Simulation summary

Formula	Symmetry	System	Functional	Remark	Result
HfZrO4	Pc	Mg_{Hf}-W_{Hf} associate, atomically ordered alloy	HSE06	the host may rearrange around Mg_Hf–W_Hf(+3); the host may rearrange around Mg_Hf(+1); a lower state of Mg_Hf(+1) may be missing	association energy for Fermi level at the host's own trapped hole's level (energy released on pairing) 0.15 eV
EuRh2P2	I4/mmm	(103) surface, ending in Rh over P	r2SCAN	-	out-of-plane displacement of outer rhodium atoms (positive away from the slab centre) -0.35 Å
melilite-type Ba2ZnGe2O7	-	V_{O}, Wyckoff position 4e (0.36, 0.86, 0.73), at the chemical potential limit most favorable to the defect	r²SCAN with HSE06 band edges	further charges may be stable; From another starting structure this defect rearranged the whole cell, so a lower form exists, its energies are upper limits, and its levels may be wrong	defect formation energy ΔH_D,q (q = +1, E_F = E_V) -1.42 eV; defect formation energy ΔH_D,q (q = 0, E_F = E_V) 0.47 eV
MgCd2ZnSe4	I-4	Li_{Mg}	HSE06	-	transition level (+1/−1) above E_v 0.34 eV; transition level (+1/−1) below E_c 1.89 eV
4H-SiC	P63mc	Mg on Si's site next to Sc on Si's site	HSE06	-	association energy for Fermi level at the valence band maximum (energy released on pairing) 0.03 eV; association energy for Fermi level in the middle of the gap (energy released on pairing) -0.68 eV; association energy for Fermi level at the conduction band minimum (energy released on pairing) -0.91 eV; association energy for neutral defects (energy released on pairing) 0.21 eV
Sc0.125Lu0.875VO4	I4_1/amd	chemically disordered alloy	HSE06	-	calculated band gap with SOC 4.43 eV; calculated bowing parameter b of the energy gap 0.09 eV
huntite CaMg3(CO3)4	-	F_{O}, reduced coordinates (0.86, 0, 0.5), position 9e	r²SCAN with HSE06 band edges	-	PL FWHM (300 K, hole capture, initial charge 0) 1.12 eV
ZnTe	-	vanadium interstitial migration, q = 0, unpaired electrons: 3	r2SCAN	The search reached its limit of time before it had tried every likely hop, so a lower path is likelier than usual; In r2SCAN, at the highest saddle, a mostly filled level lies 0.31 eV above the host's conduction edge, so with that method's gap the defect may not hold this charge there; If the spin changes on the way, to 5 unpaired electrons, the barrier in r2SCAN could be as low as 0.73 eV; If the spin changes on the way, to 5 unpaired electrons, the barrier in HSE06 could be as low as 0.82 eV	3D migration barrier 0.88 eV